According to PET-OMAD-S (machine-learned potential), ordered Mg₀.₂Cd₀.₈Se (R3m, rhombohedral) ((0001) plane strained biaxially by -1.2%) has an energy relative to the unstrained cell of 1.942 meV/atom and a mean in-plane stress, positive in tension of -0.962 GPa. At the MACE-MPA-0 (machine-learned potential) level, KAlSeTe (I2₁2₁2₁, orthorhombic) (uniaxially strained by +3.6% along [010]) shows an energy relative to the unstrained cell of 4.522 meV/atom and a uniaxial stress, positive in tension of 1.224 GPa.